Calculated properties

| Compound | Symmetry | Case | Theory | Remark | Result |
|---|---|---|---|---|---|
| bare Cu(111) | - | P atom (bonded to 3 O and C) of intact adsorbed BuPO3H2, coverage 0.67 per nm² | PBEsol ΔSCF on r2SCAN+rVV10 geometries | not checked against measurements | core-level P 2p3/2 binding-energy shift (relative to P bonded to 3 O and C in gaseous BuPO3H2, after adding the adsorbate-free surface's work function) -0.58 eV |
| the aqueous cleavage of the Si-O bond of Si(OH)3-OSi(OH)3 (a cluster model of SiO2) by HF | - | 6 further explicit waters, etchant at 1 mol/L, associative path | ωB97M-V/SMD//B3LYP-D4 | this method missed its lab check | relative electronic energy of the product complex (separated reactants set to zero) -86.5 kJ/mol |
| amorphous In-Ga-Zn oxide (In:Ga:Zn = 2:3:1) | - | O atom (bonded to 1 In and 2 Ga at 1.81 to 2.16 Å), defect-free, quenched sample 4 | HSE06 on r2SCAN geometries | such values missed their lab check; a learned potential made the glass | oxygen-17 quadrupolar coupling C_Q 4.36 MHz |
| CdTe (F-43m) at a substitutional P doping level of 4.5×10²⁰ cm⁻³ (Te-site dopant fraction x = 3.12%) | - | ordered neutral dopants, r2SCAN+rVV10 lattice parameters of the pristine host, spin-orbit coupling neglected | LAK on r2SCAN geometries | not checked against measurements | hole–dopant coupling strength (RMS matrix element × cell volume, Δk = 0.48 Å⁻¹, 0.18 eV from the VBM) 46 eV Å³ |
| AlRh | Pm3̄m | vanadium incorporated on the Al sublattice, element-rich limits at μ_i = μ_i(pure element) or where a vacancy formation energy reaches zero, other compounds neglected | PBEsol on r2SCAN geometries | not checked against measurements | defect formation energy of dissolved V, Rh-rich chemical potentials, bulk V reference -0.17 eV; defect formation energy of dissolved V, Al-rich chemical potentials, bulk V reference 1.77 eV |
| N dangling bond (back-bonded to two Si atoms) with added H near the Si₃N₄/Si(001) interface | - | z = 0.1 Å into amorphous Si₃N₄, with z = 0 at interface 2 | DFT-r2SCAN | one site in one model; a lower structure may be missing; not checked against measurements | defect passivation energy with chemical potentials set by H₂ molecules (Fermi energy at Si midgap, negative if exothermic) -1.74 eV |
| amorphous InGaZnO4 with 6.9 OH per nm² | - | band of the Ga-O stretch of O bonded to Ga and W (mixed with the W-O stretch of O bonded to Ga and W; one mode per cell) at the reacting site after the step O-WF5* + H2O → O-WF4(OH)* + HF (earlier: WF6 binds at O-H and loses F as HF), 1.2 nm² cell | DFT-PBEsol | one small patch, and a learned potential made the glass; the product may have lower forms | ⟨d⟩ of the stretching bonds 1.894 Å |
| a-InGaZnO (In:Ga:Zn = 3:1:2) | - | Zn atom (bonded to 3 O; to 4 O without the defect; 2.76 Å from the defect) at an O vacancy holding two H (charge 0; as two H on metals; the missing O was bonded to 2 In, 1 Ga and 1 Zn; nearest metals In at 2.0 Å, In at 2.2 Å, Ga at 2.3 Å, Zn at 2.8 Å and Ga at 3.3 Å) | DFT-r2SCAN | such values missed their lab check; a learned potential made the glass; includes a lasting rearrangement of the glass | electric quadrupole interaction constant C_Q(⁶⁷Zn) 48.3 MHz; electric field gradient asymmetry parameter 0.59 |
| the reactant complex of the gas-phase oxygen transfer NbHCp2 + N2O → NbH(O)Cp2 + N2 | - | triplet | ωB97X-D3(BJ) | - | N-O bond length (bond that breaks during the reaction) 1.38 Å; Mayer bond order of the reaction's scissile N–O bond 0.95; distance between the Nb and O atoms that become bonded in the reaction 2.09 Å; Nb–O Mayer BO (bond made in the reaction) 0.64 |
| ZrHfO₄ | Pc | Sc–N complex (Sc_Hf–N_O), polar orthorhombic phase, alternating Hf and Zr (001) planes, +1 charge state, 3-fold coordinated O site, C1 symmetry | DFT-r2SCAN | - | N–O bond length at the defect 1.400 Å; total spin magnetic moment 1 μ_B |
| CaF2 | Fm-3m | Y on Ca's site next to interstitial H, charge 0, atom: Ca with 8 F at 2.34 to 2.40 Å, 2.7 Å from the defect | DFT-r2SCAN | - | Ca Bader charge q (ground state) 1.69 e; defect-induced change in the Bader charge on calcium 0.00 e |
| gaseous ZrF4 | - | name: zirconium tetrafluoride | G0W0@ωB97X-D3(BJ)//ωB97X-D3(BJ) | not checked against measurements | negative of the energy of occupied level 1 relative to vacuum, counted from the highest, degenerate levels grouped 15.3 eV; negative of the energy of occupied level 2 relative to vacuum, counted from the highest, degenerate levels grouped 16.1 eV; negative of the energy of occupied level 3 relative to vacuum, counted from the highest, degenerate levels grouped 16.5 eV; negative of the energy of occupied level 4 relative to vacuum, counted from the highest, degenerate levels grouped 35.7 eV; negative of the energy of occupied level 5 relative to vacuum, counted from the highest, degenerate levels grouped 36.7 eV |